{"compound": "TiAl3-type Pd3Ta", "system": "(001) single crystal, transport along [100], fully diffuse surface scattering (p = 0)", "method": "r²SCAN + a Boltzmann size-effect model", "remark": "not checked against measurements; its bulk resistivity comes from a calculation that missed its lab check", "thin-film resistivity at 295 K (5 nm thick) [μΩ cm]": 20.2, "thin-film resistivity at 295 K (10 nm thick) [μΩ cm]": 15.1, "thin-film resistivity at 295 K (20 nm thick) [μΩ cm]": 12.1}
{"compound": "SiH2(NHtBu)2 adsorbed on β-Si3N4(0001) with 6.0 OH and 6.0 NH per nm²", "system": "adsorbed without dissociation, 0.67/nm²", "method": "r²SCAN+rVV10", "remark": "the surface is metastable, as it has a lower form", "net Bader charge on the adsorbate [e]": 0.10, "vacuum level shift on adsorption [eV]": -0.84}
{"compound": "Al2SiO5 (amorphous)", "system": "reaction Si-O + NH3 → Si-NH2 + H-O of one molecule with one Si-O bond, single site chosen for a low-energy product: bond length 1.6 Å, Si under attack bound to 4 O, departing O bound to 1 Si and 1 Al with a bond angle of 156°", "method": "r²SCAN on r²SCAN+rVV10 geometries", "remark": "not checked against measurements; a learned potential made the glass; other bonds change too; the search is unsure in glasses with a metal", "energy of the molecule beside the bond before it reacts (relative to the free gas and the empty glass) [eV]": -1.00}
{"compound": "nitrogen incorporated in place of oxygen in an amorphous oxide of In, Ga and Zn in the atomic ratio 3:2:1", "system": "on the oxygen site formerly bound to gallium at 1.87 Å, zinc at 2.04 and 2.09 Å and indium at 2.10 Å", "method": "HISS", "remark": "a learned potential made the glass; not checked against measurements, and a related check on crystals missed; one site in one model", "reaction energy of filling the O vacancy (negative if favourable) (from ½N2, charge 0 when empty and -1 when filled, Fermi level at the conduction band minimum) [eV]": -0.74, "reaction energy of filling the O vacancy (negative if favourable) (from ½N2, charge +2 when empty and -1 when filled, Fermi level at the conduction band minimum) [eV]": -1.29}
{"compound": "the intermediate in the aqueous cleavage of the Sn-O bond of Sn(OH)3-OSn(OH)3 (a cluster model of SnO2) by acetic acid", "system": "3 further explicit waters, etchant at 1 mol/L, a path on which the metal first binds the new group; at this point: with the bond whole and a new group other than water on the metal", "method": "ωB97M-V/SMD//B3LYP-D4", "Sn-O Wiberg bond order (bond to the leaving group)": 0.46, "intrinsic atomic orbital charge on the central Sn [e]": 1.96, "intrinsic atomic orbital charge on the leaving O [e]": -0.87}
{"compound": "CMo", "space_group": "P-6m2", "system": "Cu(Mo)", "method": "r2SCAN", "Bader charge of Cu [e]": 0.49, "magnetic moment of Cu [μB]": 0.0, "relaxation volume [Å³]": -0.9, "shortest Cu-C distance [Å]": 2.28, "shortest Cu-Mo distance [Å]": 2.76}
{"compound": "wurtzite AlN alloyed with Zn and Mo at 37.5% and 12.5% of the cation sites, respectively", "system": "fully relaxed Al24Zn18Mo6N48 supercell, one special quasi-random structure", "method": "r2SCAN", "remark": "the same calculation in HSE06 missed its lab check; only r2SCAN+rVV10 found the lowest electronic state; an electronic state is unsure", "theoretical band gap (counting any defect levels) [eV]": 0.01}
{"compound": "the reaction CF2O* → CFO* + F* on Ru(0001)", "method": "harmonic transition-state theory on r²SCAN+rVV10//rev-vdW-DF2", "remark": "the same calculation in rev-vdW-DF2 missed its lab check on barriers", "log10 of the forward rate constant in s⁻¹ (200 °C)": 12.0, "log10 of the forward rate constant in s⁻¹ (300 °C)": 12.1, "log10 of the forward rate constant in s⁻¹ (400 °C)": 12.1, "log10 of the backward rate constant in s⁻¹ (300 °C, per site at unit coverages)": 2.4, "log10 of the reaction probability per collision from the gas (300 °C)": 0.0}
{"compound": "a-In–Ga–Zn–O with cation ratio In:Ga:Zn = 4:2:3", "system": "In atom (bonded to 6 O; 2.77 Å from the defect) at interstitial H (charge +1; as a hydroxyl; nearest metals Zn at 2.3 Å, Zn at 2.6 Å, Zn at 2.7 Å, In at 2.8 Å and In at 2.8 Å)", "method": "r2SCAN", "remark": "such values missed their lab check, which had only other elements; a learned potential made the glass", "quadrupole coupling C_Q of ¹¹⁵In [MHz]": -160, "field-gradient asymmetry η": 0.61}
{"compound": "near-interface indium dangling bond (backed by two arsenic atoms and one oxygen atom) in a stack of HfO2 on indium-terminated InAs(001)", "system": "0.3 Å into the InAs from interface 1, the upper cation-terminated (001) face of InAs against HfO2, total charge +1, reaction: In-H + H on an anion → bare In + H2", "method": "HISS", "remark": "one path at one site in one model; the atom ends bonded to another, not bare; an end point may not be fully relaxed; not checked against measurements", "reverse barrier [eV]": 0.19, "reaction energy (final less initial state) [eV]": 0.76}
{"compound": "amorphous In-Ga-Zn oxide (In:Ga:Zn = 3:1:2)", "system": "In atom (bonded to 5 O and 1 H; to 6 O without the defect; 2.06 Å from the defect) at an O vacancy holding one H (charge +1; as H on metal; the missing O was bonded to 2 In, 1 Ga and 1 Zn; nearest metals Zn at 2.0 Å, In at 2.1 Å, Ga at 2.3 Å, In at 2.5 Å and Zn at 3.2 Å)", "method": "LAK on r²SCAN geometries", "remark": "such values missed their lab check, which had only other elements; a learned potential made the glass", "quadrupole coupling C_Q of ¹¹⁵In [MHz]": 293}
{"compound": "perovskite superlattice with SrTiO3 and BaZrO3 layered parallel to the (001) plane", "system": "1 and 1 cation planes in turn, stress-free, space group Pc, pseudocubic axes a ≤ b, single domain at 0 K and fixed strain", "method": "LDA", "remark": "the same calculation in r2SCAN+rVV10 missed its lab check; the cell is polar, so this may be a frozen ferroelectric's response; omits the quantum motion that keeps real SrTiO3 non-polar", "mean static permittivity": 44.0, "static permittivity normal to the layers": 48.5, "static permittivity along a": 41.7, "static permittivity along b": 41.7, "static permittivity along c": 48.5}
{"compound": "otherwise H-covered Si(001)-2×1", "system": "reaction SiH2* → Si* + H2(g) (elimination from an adsorbed fragment; the group's H leaves with one of its own H atoms) bridging neighbouring atoms of two dimers in one row (Si and Si), 2.36 nm² cell", "method": "transition-state theory on RPBE//r²SCAN+rVV10", "remark": "not checked against measurements", "log10 of the rate constant of crossing the barrier in s⁻¹ (400 °C)": 0.2, "log10 of the rate constant of crossing the barrier in s⁻¹ (600 °C)": 3.3, "log10 of the rate constant of crossing the barrier in s⁻¹ (800 °C)": 5.2, "log10 of the rate constant of crossing the barrier in s⁻¹ (1000 °C)": 6.6}
{"compound": "otherwise H-covered GaN(0001)", "system": "reaction CH3* + H* → CH4(g) (recombinative desorption) at two neighbouring top atoms (In-CH3 and Ga-H), H on three top atoms in four, 1.05 nm² cell", "method": "ωB97M-V//r²SCAN+rVV10", "remark": "not checked against measurements", "reaction energy (to the separated products) [eV]": 1.41, "reaction energy (to the adsorbed products, before desorption) [eV]": 1.04, "desorption energy of the gaseous product [eV]": 0.37}
{"compound": "Al3Sc", "space_group": "Pm-3m", "system": "Zn(Al)", "method": "r2SCAN", "relaxation volume (216-site supercell) [Å³]": -1.3, "distance from the defect atom to the nearest Al atom [Å]": 2.87, "Bader charge of the Zn defect atom [e]": -0.77}
{"compound": "bare TiN(100)", "system": "C atom (bonded to 3 H and O) of intact adsorbed MeOH, coverage 0.86 per nm²", "method": "r²SCAN+rVV10", "bond length C-H [Å]": 1.09, "bond length C-O [Å]": 1.43, "height above the adsorbate-free surface's top heavy atom [Å]": 3.0}
{"compound": "Si–Ge hydrolysis (cluster: Si(GeH3)(OH)2-GeH3, model for: SiGe, reagent and solvent: water)", "system": "in pure water, 3 extra waters treated explicitly, direct reaction without adduct formation, not the most favorable pathway found", "method": "LC-ωPBE-D3(BJ)/SMD//B3LYP-D4", "remark": "this method missed its lab check; ωB97M-V's barriers for Ge and SiGe are far above those from measured etch rates", "Gibbs energy barrier at 25 °C (largest rise from the reactants or any minimum reached first) [kJ/mol]": 95.4}
{"compound": "a free-standing (-101) film of 16 cation layers cut from monoclinic (P21/c) HfO2", "system": "bare", "method": "r²SCAN+rVV10", "remark": "not checked against measurements", "surface stress along the cell's 5.18 Å edge (positive if tensile) [N/m]": -2.21, "surface stress perpendicular to the cell's 5.18 Å edge (positive if tensile) [N/m]": 5.53, "magnitude of the shear surface stress along the cell's 5.18 Å edge [N/m]": 0.01}
{"compound": "bare Mo(110) surface", "system": "ordered monolayer of the phosphonic acid C18H39O3P (R-PO(OH)2 → RPO3H* + ½ H2, R = octadecyl)", "method": "optB88-vdW on rev-vdW-DF2 geometries", "remark": "this kind of calculation missed its lab check", "packing density with the lowest energy per molecule (out of 3.58, 4.09 and 4.77) [molecules/nm²]": 4.77}
{"compound": "Ti-substituted Pca2₁ HfO2, 12.5% of cation sites", "system": "single-domain (001) epitaxial film at -2% in-plane biaxial strain, single Hf28Ti4O64 SQS, 1 ∥ long axis, 3 ∥ polarization defined relative to the fluorite phase", "method": "PBEsol", "remark": "not checked against measurements", "elastic constant C44 [GPa]": 89, "elastic constant C55 [GPa]": 99, "elastic constant C66 [GPa]": 147}
{"compound": "O-vacancy defect in a-In-Ga-Zn-O of metal composition In:Ga:Zn = 1:1:2 (atomic)", "system": "162-atom model no. 2", "method": "HISS + transition-state theory with r²SCAN prefactors", "remark": "a learned potential made the glass; not checked against measurements; the highest saddle's energy is only estimated", "log10 of the defect's diffusivity in cm²/s (charge +2, at 100 °C)": -20.6, "log10 of the defect's diffusivity in cm²/s (charge +2, at 200 °C)": -16.5, "log10 of the defect's diffusivity in cm²/s (charge +2, at 300 °C)": -13.8, "log10 of the defect's diffusivity in cm²/s (charge +2, at 400 °C)": -12.0}
{"compound": "InRuSc2", "space_group": "P4/mmm", "system": "(101)-oriented single crystal, current in the (101) plane at 90° to [010], completely diffuse boundary scattering at the surfaces", "method": "r²SCAN + a Boltzmann size-effect model", "remark": "not checked against measurements; its bulk resistivity comes from a calculation that missed its lab check", "square-wire resistivity at 295 K (5 nm wide) [μΩ cm]": 35.3, "square-wire resistivity at 295 K (10 nm wide) [μΩ cm]": 22.7, "square-wire resistivity at 295 K (20 nm wide) [μΩ cm]": 16.4}
{"compound": "Mg2Ni3Si", "space_group": "R-3m", "system": "(10-10)-oriented single crystal, current in the (10-10) plane at 90° to [-12-10], completely diffuse boundary scattering at the surfaces", "method": "r²SCAN + a Boltzmann size-effect model", "remark": "not checked against measurements; its bulk resistivity comes from a calculation that missed its lab check", "thin-film resistivity at 295 K (5 nm thick) [μΩ cm]": 14.6, "thin-film resistivity at 295 K (10 nm thick) [μΩ cm]": 10.6, "thin-film resistivity at 295 K (20 nm thick) [μΩ cm]": 8.61}
{"compound": "gas-phase reaction AlEt2Cl + NH3 → AlEt2(NH2) + HCl", "method": "PBE0-D3(BJ)", "remark": "not checked against measurements", "reaction enthalpy at 298 K [kJ/mol]": 76.5, "reaction entropy at 298 K and 1 bar [J/(mol K)]": -12}
{"compound": "Si3Ge:Te (P-4m2, 4.17% of Si sites, [Te] = 1.5×10²¹ cm⁻³)", "system": "ordered alloy, periodic array of neutral dopants, site beside 2 Si and 2 Ge, at the undoped r2SCAN lattice, site symmetry mm2, no spin-orbit coupling", "method": "TASK on r²SCAN geometries", "remark": "the same calculation in HSE06 missed its lab check; another form is close in energy, and other methods may prefer it", "theoretical change in the band gap on doping (between the host-like band edges) [eV]": 0.029}
{"compound": "change from [WO2Cl(OH)(H2O)2] (distorted octahedron, spin multiplicity 1) to [WO2Cl(OH)(H2O)] (trigonal bipyramid, spin multiplicity 1) in aqueous medium", "system": "liquid water as the balancing species", "method": "r²SCAN-D4/SMD//B3LYP-D4 with no outer waters", "remark": "not checked against measurements", "standard Gibbs energy change at 25 °C [kJ/mol]": 18.8}
{"compound": "amorphous InGaZnO4 with a surface OH concentration of 6.9 per nm²", "system": "reaction O-In(acac)2* + H2O → O-In(OH)(acac)* + Hacac (co-reactant's ligand exchange; following O-H* + In(acac)3 → O-In(acac)2* + Hacac; the grafted In is bonded to two O of the surface), slab model with a 1.16 nm² lateral cell", "method": "rev-vdW-DF2//r²SCAN+rVV10", "remark": "r2SCAN+rVV10 missed its lab check on barriers; a higher saddle may lie on the way; one patch of a glass that a learned potential made", "activation barrier (from the adsorbed state) [eV]": 1.04, "transition-state energy (relative to the separated reactants) [eV]": 0.14, "reverse barrier (from an intermediate) [eV]": 0.14, "overall barrier (largest rise from any state to a later one, desorption included) [eV]": 1.97}
{"compound": "adsorbed BHCl2 on Ir(111)", "method": "rev-vdW-DF2", "remark": "some starts fell apart, so it may be short-lived", "shortest bond from adsorbate Cl to surface Ir [Å]": 2.44, "shortest bond from adsorbate B to surface Ir [Å]": 2.14, "Cl-B bond length within the adsorbate [Å]": 1.95, "B-H bond length within the adsorbate [Å]": 1.20}
{"compound": "gas-phase dissociative electron attachment e⁻ + In(iPr)2 → In(iPr)⁻ + iPr", "method": "B2GP-PLYP-D3(BJ)//ωB97X-D3(BJ)", "remark": "not checked against measurements", "thermochemical threshold energy at 0 K [eV]": 0.49}
{"compound": "amorphous In-Ga-O with In:Ga = 1:1", "system": "In atom (bonded to 6 O; 3.15 Å from the defect) at an O vacancy (charge +2; the missing O was bonded to 3 In; nearest metals In at 1.9 Å, In at 2.3 Å, In at 2.4 Å, In at 3.1 Å and Ga at 3.2 Å)", "method": "HSE06 on r²SCAN geometries", "remark": "such values missed their lab check, which had only other elements; a learned potential made the glass", "quadrupole coupling C_Q of ¹¹⁵In [MHz]": -213}
{"compound": "Co at the Σ7 symmetric tilt grain boundary of bcc W with boundary plane (321) and tilt axis [-111]", "system": "W-site substitution, d = 0.6 Å from the GB plane, GB area per solute 0.94 nm²", "method": "r2SCAN", "remark": "this method missed its lab check", "segregation energy from a substitutional site in bulk W (negative if bound) [eV]": -1.01}
{"compound": "heavily indium-doped 3C-SiC (F-43m, doping concentration 1.8×10²¹ cm⁻³, 3.7% C-site substitution)", "system": "periodic dopants in the neutral charge state, lattice vectors of the r2SCAN-relaxed undoped host, spin-orbit effects omitted", "method": "HSE06 on r²SCAN geometries", "remark": "not checked against measurements", "theoretical mean energy of the second-lowest minority-spin impurity band in the gap (above the valence band edge) [eV]": 2.35, "theoretical bottom of the second-lowest minority-spin impurity band in the gap (above the valence band edge) [eV]": 1.86, "theoretical top of the second-lowest minority-spin impurity band in the gap (above the valence band edge) [eV]": 2.66, "filling of the second-lowest minority-spin impurity band in the gap [%]": 69, "share on In of the second-lowest minority-spin impurity band in the gap [%]": 29, "share on In's neighbors of the second-lowest minority-spin impurity band in the gap [%]": 26}